Simulation summary

Crystal  Theory  Work of separation [J m-2]  Shortest interfacial contact distance [Å]  Interface dipole [eV]
Cmc21 BaZnF4(110) on Pm-3m SrTiO3(110)  r2SCAN+rVV10  1.29  2.08  0.0657